Within DFT (PBE), the (100) facet of SiTi (#65) (10.9 Å slab) is found to have a surface energy of 1.6 J/m².
The (0001) facet of A-type O3Y2 (11.6 Å slab) was studied in BLYP, where its surface energy equals 0.6 J/m². Experimentally, O3Y2 (cubic, Ia-3) has a mean surface energy of 1.66 J/m² (surface enthalpy).
Within revPBE, the (11-20) facet of ordered Zr0.5Ti0.5Ge (#166) (3.8 Å slab) (remark: doubtful: it includes the strain energy of another functional's geometry) is found to have a surface energy of 1.6 J/m².
Within DFT (PBE), the (100) facet of B2NbSc (#31) (9.5 Å slab) is found to have a surface energy of 2.5 J/m².
The (110) facet of GaO4P (#20) (5.0 Å slab) was studied in DFT (PBEsol), where its surface energy equals 0.5 J/m².
The (11-20) facet of wurtzite CdS (#186) (12.4 Å slab) was studied in DFT (PBEsol), where its surface energy equals 0.4 J/m².
The (10-10) facet of wurtzite GaSb (3.7 Å slab) was studied in PET-OMat-S (machine-learned potential), where its surface energy equals 0.3 J/m².
The (100) facet of C54 Si2Ti (#70) (9.5 Å slab) was studied in CHGNet 0.3.0 (machine-learned potential), where its surface energy equals 1.1 J/m².
The (001) surface of MnP-type NiSi (Pnma) (11.2 Å film) was studied in PET-OMat-S (machine-learned potential), where its surface energy equals 1.8 J/m².
The (110) facet of tetrataenite (FeNi) (5.3 Å slab) was studied in EAM (force field), where its surface energy equals 1.7 J/m².
The (110) facet of AuNaPb (#69) (4.9 Å slab) was studied in PET-OMAD-S (machine-learned potential), where its surface energy equals 0.5 J/m².
The (100) facet of ordered CoGe0.5Si0.5 (#4) (9.0 Å slab) was studied in DFT (PBE) (remark: doubtful: it includes the strain energy of another functional's geometry), where its surface energy equals 1.4 J/m².